Calculations on tetragonal ordered EuCd0.5Zn0.5 (P4/mmm) (1 GPa) with LDA (VWN) yield a maximum local spin moment of 6.739 μB.
Calculations on HfZrTi2S8 (C222) with RPBE yield a calculated E_gap of 0.00 eV.
With PBE, we obtain for hexagonal Ti6AlSiC4 (P-6m2) (8 GPa) a N(E) within ~0.4 eV of EF of 0.304 states/eV per atom.
With LDA, we obtain for tetragonal SiS2 (I-42d) (-4.5% uniaxial strain along [100]) an elastic strain energy of 3.965 meV per atom and a σ_uniaxial (tensile > 0) of -1.293 GPa.
With EAM (force field), we obtain for monoclinic Fe2Co2Pd3Ni (P2/m) ((001) plane strained biaxially by -1.6%) an atomic volume of 12.5 Å³/atom.
With PBE+D3(BJ), we obtain for rhombohedral Sb2Se2Te (R-3m) (-1.5% uniaxial deformation along [1-100]) (remark: without LO-TO splitting) a highest phonon wavenumber at q = 0 (without LO–TO splitting) of 195 cm^-1.
With MACE-MPA-0 (machine-learned potential), we obtain for tetragonal CaZrO2Se (P4/mmm) an atomic volume of 19.1 Å³/atom.
With LDA, we obtain for tetragonal TiCrRu2N2 (P4mm) a mass density of 8.597 g/cm^3, an average nearest-neighbor distance ⟨dNN⟩ of 1.967 Å, an a of 2.968 Å, a c of 7.239 Å and an average Cr-site bond length (first coordination sphere) of 1.819 Å.